Calculated properties

BaIr2Pd (space group R3m) | vdW-DF-C09 | D(E) averaged from about 0.2 eV below to about 0.2 eV above E_F: 1.064 states/eV per atom | average v_F: 2.360 10⁵ m/s
Ca₂MgPd₂ (space group Immm, No. 71), (001) biaxial strain, ε_∥ = +2.4%, ε_⊥ = 0 | r2SCAN+D3(BJ)-ATM | D(E) averaged from about 0.2 eV below to about 0.2 eV above E_F: 0.405 states/eV per atom | energy relative to the unstrained structure: 11.91 meV per atom | mean biaxial stress (tension positive): 3.362 GPa
Ca₂PtAu (space group P4/mmm, No. 123) | SCAN (remark: doubtful) | D(E) averaged from about 0.2 eV below to about 0.2 eV above E_F: 0.417 states/eV per atom
Mo₂CP (space group P6₃/mmc, No. 194), fixed V₂CP cell | r²SCAN (remark: doubtful) | D(E) averaged from about 0.2 eV below to about 0.2 eV above E_F: 0.481 states/eV per atom
Au2P2Se3O (space group Cm) | r2SCAN+D3(BJ) | D(E) averaged from about 0.2 eV below to about 0.2 eV above E_F: 0.211 states/eV per atom
PtCo₃Al₄ (space group P4/mmm, No. 123) | vdW-DF2 | D(E) averaged from about 0.2 eV below to about 0.2 eV above E_F: 0.406 states/eV per atom
GeSbTe3 (space group P21/m), at 0.5 GPa | rVV10 (remark: doubtful) | D(E) averaged from about 0.2 eV below to about 0.2 eV above E_F: 0.640 states/eV per atom
TiRh3 (space group Pm-3m), +3% uniaxial strain along [001], other dimensions held | r²SCAN | D(E) averaged from about 0.2 eV below to about 0.2 eV above E_F: 0.903 states/eV per atom | average v_F: 4.123 10⁵ m/s | energy relative to the unstrained structure: 14.11 meV per atom | uniaxial normal stress (compression negative): 10.45 GPa
AuGaSn (space group F4̄3m, No. 216) | rev-vdW-DF2 | D(E) averaged from about 0.2 eV below to about 0.2 eV above E_F: 0.364 states/eV per atom | average v_F: 10.44 10⁵ m/s
LaPdCu₂ (space group R3m, No. 160) | WC | D(E) averaged from about 0.2 eV below to about 0.2 eV above E_F: 0.496 states/eV per atom | average v_F: 4.223 10⁵ m/s
BaPdGe3 (space group I4mm) | vdW-DF-C09 | D(E) averaged from about 0.2 eV below to about 0.2 eV above E_F: 0.377 states/eV per atom
ZrTiB4 (space group Immm) | LDA | D(E) averaged from about 0.2 eV below to about 0.2 eV above E_F: 0.114 states/eV per atom
Mg6Ga2N (space group Fm-3m) | HSE | D(E) averaged from about 0.2 eV below to about 0.2 eV above E_F: 0.382 states/eV per atom
Ca₆Al₂C (space group C2/m, No. 12), fixed Ca₆Al₂O cell | HSE | D(E) averaged from about 0.2 eV below to about 0.2 eV above E_F: 0.843 states/eV per atom
LaRh₂Pt₃ (space group Cmmm, No. 65) | vdW-DF2 | D(E) averaged from about 0.2 eV below to about 0.2 eV above E_F: 0.874 states/eV per atom
MgAuCu₂ (space group I4̄m2, No. 119) | GGA-PBEsol | D(E) averaged from about 0.2 eV below to about 0.2 eV above E_F: 0.302 states/eV per atom | average v_F: 10.66 10⁵ m/s | G_H: 38.13 GPa | E_Hill: 103.7 GPa | elastic stiffness coefficient c11: 143.1 GPa | elastic stiffness coefficient c12: 115.2 GPa
V3Ir5 (space group Amm2) | GGA-PBEsol | D(E) averaged from about 0.2 eV below to about 0.2 eV above E_F: 0.784 states/eV per atom | G_H: 174.8 GPa | E_Hill: 444.8 GPa | Poisson's ratio (Voigt–Reuss–Hill average): 0.272 | longitudinal wave speed c_L in a polycrystal: 5.719 km/s | speed of sound (shear waves, polycrystal): 3.199 km/s
Sn2GeSi5 (space group P3m1), +0.8% biaxial strain in the (0001) plane | WC (remark: doubtful: the average over energy may be far from the value at the Fermi level itself, and can even change the other way) | D(E) averaged from about 0.2 eV below to about 0.2 eV above E_F: 0.095 states/eV per atom
Hf₂TaRu (space group P4/mmm, No. 123) | LDA | D(E) averaged from about 0.2 eV below to about 0.2 eV above E_F: 0.859 states/eV per atom | average v_F: 4.611 10⁵ m/s
LiBa₂NS (space group P4/mmm, No. 123) | r²SCAN | D(E) averaged from about 0.2 eV below to about 0.2 eV above E_F: 0.088 states/eV per atom
ZrIr2Ni (space group P4/mmm) | HSE12s | D(E) averaged from about 0.2 eV below to about 0.2 eV above E_F: 0.515 states/eV per atom | average v_F: 4.971 10⁵ m/s | G_H: 137.9 GPa | E_Hill: 351.8 GPa | elastic stiffness coefficient c11: 400.4 GPa | elastic stiffness coefficient c12: 181.7 GPa
Ta₂RhCu (space group P4/mmm, No. 123) | HSE | D(E) averaged from about 0.2 eV below to about 0.2 eV above E_F: 0.804 states/eV per atom | average v_F: 4.841 10⁵ m/s
InGa₄As₂Sb₃ (space group R3m, No. 160), ε_[0001] = +0.75%, uniaxial | GGA-PBEsol | D(E) averaged from about 0.2 eV below to about 0.2 eV above E_F: 0.029 states/eV per atom | energy relative to the unstrained structure: 0.470 meV per atom | uniaxial normal stress (compression negative): 0.738 GPa
Ta₃Ru (space group Pm3̄n, No. 223) | r²SCAN | D(E) averaged from about 0.2 eV below to about 0.2 eV above E_F: 0.602 states/eV per atom
YPd₂AlGa₂ (space group P3̄m1, No. 164), fixed YPd₂ZnGa₂ cell | optB88-vdW | D(E) averaged from about 0.2 eV below to about 0.2 eV above E_F: 0.465 states/eV per atom
MgFeO₂ (space group P4/mmm, No. 123) | r²SCAN (remark: doubtful: the run may have ended in a false, metastable or unconverged electronic or spin state) | D(E) averaged from about 0.2 eV below to about 0.2 eV above E_F: 0.533 states/eV per atom | average v_F: 2.298 10⁵ m/s | spin polarization near the Fermi level: -100 % | largest on-site spin moment: 3.583 μ_B
Fe7Al2 (space group P-3m1) | r2SCAN+rVV10 | D(E) averaged from about 0.2 eV below to about 0.2 eV above E_F: 0.499 states/eV per atom | spin polarization near the Fermi level: -40.91 % | largest on-site spin moment: 2.603 μ_B
ReVS3Se (space group P3m1) | HSE06+D3(BJ) | D(E) averaged from about 0.2 eV below to about 0.2 eV above E_F: 0.507 states/eV per atom
Cd₅Al₃ (space group P4/mmm, No. 123) | r²SCAN | D(E) averaged from about 0.2 eV below to about 0.2 eV above E_F: 0.314 states/eV per atom
SrPt3O6 (space group Cmmm) | LDA | D(E) averaged from about 0.2 eV below to about 0.2 eV above E_F: 0.178 states/eV per atom
HfFe4Pd (space group F-43m), +4.5% shear strain between [110] and [001] | GGA-PBEsol | D(E) averaged from about 0.2 eV below to about 0.2 eV above E_F: 0.985 states/eV per atom | spin polarization near the Fermi level: -20.54 % | largest on-site spin moment: 2.029 μ_B | energy relative to the unstrained structure: 8.920 meV per atom | stress in shear: 5.006 GPa
ThSi2-type YSi2 (space group I41/amd), -1.5% biaxial strain in the (110) plane | SCAN+rVV10 | D(E) averaged from about 0.2 eV below to about 0.2 eV above E_F: 0.383 states/eV per atom | energy relative to the unstrained structure: 5.907 meV per atom | mean biaxial stress (tension positive): -2.954 GPa